DFT results

SevenNet-0 (machine-learned potential) gives Mn2NiCuSb2 (space group P-4m2, no. 115) an elastic constant C44 of 21.02 GPa.